Simulation summary

transition state of the gas-phase abstraction Rh(acac)(cod) + OH → Rh(cyclo[CH2CH2CHCHCH2CHCHCH])(acac) + H2O, doublet path; acac: acetylacetonate, cod: 1,5-cyclooctadiene | ωB97X-D3(BJ) | abs(ν$_{imag}$) 1488 1/cm | d(Rh–O) of the additional bond between the reactants 2.21 angstrom | MBO of the extra Rh–O bond between the two reactants 0.56 | Σq_Hirshfeld (atoms of reactant 1) 0.21 e | spin density summed over the first reactant's atoms 0.87
transition state of the gas-phase reaction CoCp2 + Si(OH)4 → Co(OSi(OH)3)Cp + CpH, doublet path; second reactant: a molecular model of a silanol, in a model with no Si-H; surface modeled: silica | ωB97X-D3(BJ) | abs(ν$_{imag}$) 1263 1/cm | Σq_Hirshfeld (atoms of reactant 1) 0.14 e | spin density summed over the first reactant's atoms 0.98
the transition state of the gas-phase ligand exchange Ir(acac)(CO)2 + AlH3 → IrH(CO)2 + AlH2(acac), singlet path, step 2 of 2; acac: acetylacetonate | ωB97X-D3(BJ) | abs(ν$_{imag}$) 79 1/cm | d(Ir–Al) of the additional bond between the reactants 2.57 angstrom | MBO of the extra Ir–Al bond between the two reactants 0.52 | Σq_Hirshfeld (atoms of reactant 1) 0.12 e
[MoCl$_5$···cyclo-(OSiH$_2$OSiH$_2$)]‡ transition state on the gas-phase pathway to Mo(OSiH$_2$OSiH$_2$Cl)Cl$_4$, doublet path; second reactant: a molecular model of a siloxane ring of two Si; surface modeled: silica | ωB97X-D3(BJ) | abs(ν$_{imag}$) 162 1/cm | Σq_Hirshfeld (atoms of reactant 1) 0.02 e | spin density summed over the first reactant's atoms 0.99